Computed values

crystal  symmetry  theory  lowest q = 0 optical phonon frequency ν_opt (minus sign if imaginary) [cm⁻¹]  one-third of the trace of the high-frequency dielectric tensor  directionally averaged long-wavelength refractive index  Δn (n_e − n_o)
K2MgGeO4  I-4  GGA-PBEsol  87.38  2.854  1.689  -0.010